{"compound": "MoSiO4", "space_group": "C2/m", "method": "hybrid DFT (HSE06)", "modulus of elasticity (HSE06) [GPa]": 432, "shear modulus (HSE06) [GPa]": 170, "volumetric elastic modulus [GPa]": 308}